[r2SCAN with HSE06 band edges] SrBa2O3 [Immm], substitutional chromium impurity at the strontium site: trap level Et − Ev (4+/3+) = 0.17 eV